Computed values

1. Sr4SbBr5 (C2/m): r2SCAN+D3(BJ)-ATM heat of formation -2.28 eV atom⁻¹
2. KCN (Cc): DFT (LDA) heat of formation -0.25 eV atom⁻¹; vs experiment: KCN (Fm-3m): formation enthalpy = -113 kJ/mol (298 K)
3. lutetium manganese nickel germanide Lu2Mn3NiGe4 (C222): SevenNet-0 (machine-learned potential) heat of formation -0.52 eV atom⁻¹
4. intermetallic Pt5Zn (Cmmm): r2SCAN+SOC (remark: doubtful: it includes the strain energy of another functional's geometry) heat of formation -0.24 eV atom⁻¹
5. ScYAl2N4 (P2/m): DFT-r2SCAN heat of formation -1.60 eV atom⁻¹
6. intermetallic V3W5 (Im-3m): PET-OMat-S (machine-learned potential) heat of formation -0.08 eV atom⁻¹
7. CaRhZn (Imma): PET-OMAD-S (machine-learned potential) heat of formation -0.48 eV atom⁻¹
8. potassium platinum selenide KPt2Se3 (R-3m): DFT-HSE06 heat of formation -0.81 eV atom⁻¹
9. CaTi2Ir2 (I4/mmm): r2SCAN-L heat of formation -0.78 eV atom⁻¹
10. Cu2VTe2S2 (Cmm2): rVV10 heat of formation -0.38 eV atom⁻¹
11. aluminum tin sulfide Al2SnS (I-42d): PET-MAD-S 1.6 (machine-learned potential) heat of formation -0.33 eV atom⁻¹
12. intermetallic IrRhPt4Al6 (I4/mmm): DFT-HSE06 heat of formation -1.15 eV atom⁻¹
13. NbV2RuN4 (P3m1): DFT-PBEsol heat of formation -0.80 eV atom⁻¹
14. In5Al2As5Bi2 (R3m): DFT-r2SCAN heat of formation -0.29 eV atom⁻¹
15. Ta2CuRuNi2Ga2 (C222): DFT-r2SCAN heat of formation -0.28 eV atom⁻¹
16. lead zinc tin telluride Pb4Zn2SnTe7 (R3m): DFT-r2SCAN heat of formation -0.37 eV atom⁻¹
17. Mg2InSbO6 (R3): DFT (LDA) heat of formation -2.42 eV atom⁻¹
18. La2CuSiAl6 (P4mm): DFT-HSE06 heat of formation -0.48 eV atom⁻¹
19. copper chromium scandium oxide Cu2CrScO4 (C2/m): DFT-PBEsol heat of formation -1.89 eV atom⁻¹
20. Ga3P2Sb (P-4m2): DFT-r2SCAN heat of formation -0.36 eV atom⁻¹
21. TaSi2C3 (P3m1): PET-OMAD-S (machine-learned potential) heat of formation -0.02 eV atom⁻¹
22. SnSi5C2 (Amm2): RPA@r2SCAN heat of formation 0.38 eV atom⁻¹
23. intermetallic Ba2SrZn (P4/mmm): rMS-RPBEl heat of formation -0.07 eV atom⁻¹
24. YCuOSe (P4/nmm): DFT-r2SCAN heat of formation -2.19 eV atom⁻¹
25. sodium scandium sulfide NaScS2 (R3m): AM05 heat of formation -1.84 eV atom⁻¹
26. Cd2HgZn2Te5 (R3m): DFT-HSE06 heat of formation -0.52 eV atom⁻¹
27. Ga6PAs4Sb (Pmm2): OFR2 heat of formation -0.35 eV atom⁻¹
28. aluminum indium selenide AlIn3Se4 (Pm-3m): DFT-PBEsol heat of formation -0.41 eV atom⁻¹
29. niobium titanium silicide NbTiSi2 (Amm2): DFT-r2SCAN heat of formation -0.72 eV atom⁻¹
30. Nb2W3C2N3 (P3m1): DFT-PBEsol heat of formation -0.62 eV atom⁻¹
31. SrZnO2 (P4/mmm): SevenNet-l3i5 (machine-learned potential) heat of formation -1.96 eV atom⁻¹
32. TaAlW6 (P4/mmm): LAK heat of formation 0.04 eV atom⁻¹